HISS gives a C dangling bond (three Si back bonds) near the interface of SiO$_{2}$ with the polar faces of 4H-SiC (0.9 Å into the 4H-SiC from interface 2, the C face, (000-1), of 4H-SiC against SiO2, Fermi level at the VBM of 4H-SiC, against H2 molecules) (remark: one site in one model; not checked against measurements) a formation energy relative to the H-passivated site (q = +1) of 2.27 eV, a formation energy relative to the H-passivated site (q = 0) of 2.18 eV and a formation energy relative to the H-passivated site (q = -1) of 4.49 eV. scalar-relativistic r²SCAN gives the Ag + Sn system (two neutral atoms in free space) (lowest-energy state found, μ > 0 for Sn(δ+) polarity) a permanent dipole moment (PDM) at R = 0.35 Å of -1.29 D, a permanent dipole moment (PDM) at R = 0.4 Å of -1.30 D, a permanent dipole moment (PDM) at R = 0.45 Å of -1.56 D, a permanent dipole moment (PDM) at R = 0.5 Å of -2.05 D, a permanent dipole moment (PDM) at R = 0.6 Å of 1.11 D and a permanent dipole moment (PDM) at R = 0.7 Å of 0.87 D.